First-principles data

Crystal & Case & Theory & Remark & E$_{form}$^eff (T = 300 °C, vs. bulk crystal at exact stoichiometry) [eV] \\
\hline
W vacancy in C11b-WSi$_2$(112) (Si termination) & lowest-energy displacement pattern found for the top atoms in the termination's own unit cell & RPBE & not checked against measurements; its lowest form is Si vacancy plus W vacancy plus Si adatom; may depend on the cell's size; this form of the face wouldn't be stable in equilibrium; may not be converged with the cell's size & 1.04 \\